DFT results

SrZr4(AsO4)6 (#148), oxygen-site vacancy, 18f site at (0.01, 0.18, 0.09) by r2SCAN with HSE06 band edges (remark: further charges may be stable) => (0/+2) thermodynamic transition level above the valence band edge 2.59 eV, (0/+2) thermodynamic transition level below the conduction band edge 3.81 eV
CuAlSeS (#24), sulfur-site vacancy by r2SCAN with HSE06 band edges => (0/+2) thermodynamic transition level above the valence band edge 0.51 eV, (0/+2) thermodynamic transition level below the conduction band edge 2.12 eV, (-1/0) thermodynamic transition level above the valence band edge 1.93 eV, (-1/0) thermodynamic transition level below the conduction band edge 0.70 eV, (-2/-1) thermodynamic transition level above the valence band edge 2.37 eV, (-2/-1) thermodynamic transition level below the conduction band edge 0.25 eV
La4N2Se3 (#15), interstitial selenium by HSE06 => (0/+2) thermodynamic transition level above the valence band edge 0.86 eV, (0/+2) thermodynamic transition level below the conduction band edge 1.53 eV, (-2/0) thermodynamic transition level above the valence band edge 1.74 eV, (-2/0) thermodynamic transition level below the conduction band edge 0.65 eV
HgCd3Cl8 (R-3m), Cl vacancy, site 18h at 0.16 0.84 0.58 by DD-RSH-CAM => (-1/+1) thermodynamic transition level above the valence band edge 3.55 eV, (-1/+1) thermodynamic transition level below the conduction band edge 1.87 eV
rutile SnO2 (P42/mnm), Al on Sn's site next to Zn on Sn's site by HSE06 (remark: the host may rearrange around Al_Sn–Zn_Sn(0); the host may rearrange around Al_Sn–Zn_Sn(-1)) => (-1/0) thermodynamic transition level above the valence band edge 1.05 eV, (-1/0) thermodynamic transition level below the conduction band edge 1.79 eV
Na3OCl (Pm-3m), O on Cl's site by HSE06 => (-1/0) thermodynamic transition level above the valence band edge 1.43 eV, (-1/0) thermodynamic transition level below the conduction band edge 2.15 eV
MgBeO2 (Pna21), Li on Mg's site by HSE06 (remark: further charges may be stable) => (-1/0) thermodynamic transition level above the valence band edge 1.00 eV, (-1/0) thermodynamic transition level below the conduction band edge 5.55 eV
ZnGa2O4 (Imma), Ga vacancy, site 4e at 0 0.25 0.63 by HSE06 (remark: further charges may be stable) => (+1/+3) thermodynamic transition level above the valence band edge 0.80 eV, (+1/+3) thermodynamic transition level below the conduction band edge 2.56 eV, (0/+1) thermodynamic transition level above the valence band edge 1.23 eV, (0/+1) thermodynamic transition level below the conduction band edge 2.13 eV, (-2/0) thermodynamic transition level above the valence band edge 1.45 eV, (-2/0) thermodynamic transition level below the conduction band edge 1.91 eV